* V6B3C (space group Amm2), on the lattice of Mo6B3C: r2SCAN meta-GGA average nearest-neighbor distance 2.150 Å, average distance from the V site to its first coordination shell 2.493 Å
* Ba3SrC8 (space group #5), [100]–[010] shear strain: +1.8%: HSE06 hybrid DFT average nearest-neighbor distance 1.797 Å, shortest C nearest-neighbour distance 1.249 Å, distance from C to its farthest first-shell neighbor 1.251 Å